Simulation summary

Q: What does r2SCAN+U give for triclinic Tl2BaWF8 in P-1, No. 2?
A: The principal EFG component V_zz at the Tl site is 14.0 ×10²¹ V/m², the Tl-site field-gradient asymmetry parameter is 0.30, the principal EFG component V_zz at the Ba site is -10.6 ×10²¹ V/m², the Ba-site field-gradient asymmetry parameter is 0.85, the unsigned quadrupole coupling constant (QCC) of Ba is 60.7 MHz and the highest nuclear quadrupole resonance frequency of barium is 33.8 MHz.

Q: What does r²SCAN give for monoclinic Ba3CuIn in C2/m, No. 12?
A: The principal EFG component V_zz at the Cu site is -4.29 ×10²¹ V/m², the Cu-site field-gradient asymmetry parameter is 0.95, the unsigned quadrupole coupling constant (QCC) of Cu is 22.8 MHz and the highest nuclear quadrupole resonance frequency of copper is 13.0 MHz.

Task: estimate the r²SCAN result for VCrP4 in Cm.
Answer: principal EFG component V_zz at the V site 2.87 ×10²¹ V/m², V-site field-gradient asymmetry parameter 0.13, unsigned quadrupole coupling constant (QCC) of V 3.61 MHz, highest nuclear quadrupole resonance frequency of vanadium 0.773 MHz, principal EFG component V_zz at the Cr site 5.13 ×10²¹ V/m² and Cr-site field-gradient asymmetry parameter 0.20

Task: estimate the r2SCAN+U+rVV10 result for rhombohedral MnTiF6·6H2O in R-3, No. 148.
Answer: principal EFG component V_zz at the Mn site -0.35 ×10²¹ V/m², Mn-site field-gradient asymmetry parameter 0.00, unsigned quadrupole coupling constant (QCC) of Mn 2.77 MHz, highest nuclear quadrupole resonance frequency of manganese 0.832 MHz, principal EFG component V_zz at the Ti site 0.32 ×10²¹ V/m² and Ti-site field-gradient asymmetry parameter 0.00

Task: estimate the r²SCAN result for monoclinic niobium tin carbide (Nb2SnC) in C2/m, No. 12.
Answer: principal EFG component V_zz at the C site 0.23 ×10²¹ V/m² and C-site field-gradient asymmetry parameter 0.20

Task: estimate the r²SCAN result for monoclinic YAu3Ga2 in C2/m, No. 12.
Answer: principal EFG component V_zz at the Y site 4.56 ×10²¹ V/m² and Y-site field-gradient asymmetry parameter 0.18

Q: What does r2SCAN+U+rVV10 give for LiTlMnCl6 in P312?
A: The principal EFG component V_zz at the Li site is -0.019 ×10²¹ V/m², the Li-site field-gradient asymmetry parameter is 0.00, the unsigned quadrupole coupling constant (QCC) of Li is 0.019 MHz, the highest nuclear quadrupole resonance frequency of lithium is 0.009 MHz, the principal EFG component V_zz at the Tl site is 0.49 ×10²¹ V/m² and the Tl-site field-gradient asymmetry parameter is 0.00.

Q: What does r²SCAN give for K3InF6 in P21/c?
A: The principal EFG component V_zz at the In site is 1.33 ×10²¹ V/m², the In-site field-gradient asymmetry parameter is 0.42, the unsigned quadrupole coupling constant (QCC) of In is 24.9 MHz and the highest nuclear quadrupole resonance frequency of indium is 4.09 MHz.

Task: estimate the r²SCAN result for monoclinic RbSrRu2O8 in C2/m, No. 12.
Answer: principal EFG component V_zz at the Rb site -6.87 ×10²¹ V/m², Rb-site field-gradient asymmetry parameter 0.24, unsigned quadrupole coupling constant (QCC) of Rb 22.2 MHz, highest nuclear quadrupole resonance frequency of rubidium 11.2 MHz, principal EFG component V_zz at the Sr site -8.00 ×10²¹ V/m² and Sr-site field-gradient asymmetry parameter 0.03

Q: What does r²SCAN give for monoclinic HfTaNiP in P21/m, No. 11?
A: The principal EFG component V_zz at the P site is 0.69 ×10²¹ V/m² and the P-site field-gradient asymmetry parameter is 0.01.

Q: What does r2SCAN+U give for cubic CaEuFeNbO6 in F-43m, No. 216?
A: The principal EFG component V_zz at the Ca site is 0.00 ×10²¹ V/m², the principal EFG component V_zz at the Eu site is 0.00 ×10²¹ V/m², the principal EFG component V_zz at the Fe site is 0.00 ×10²¹ V/m², the principal EFG component V_zz at the Nb site is 0.00 ×10²¹ V/m², the principal EFG component V_zz at the O site is 0.35 ×10²¹ V/m² and the O-site field-gradient asymmetry parameter is 0.18.

Task: estimate the r²SCAN result for rhombohedral CaSnF6 in R-3, No. 148.
Answer: principal EFG component V_zz at the F site 11.8 ×10²¹ V/m² and F-site field-gradient asymmetry parameter 0.05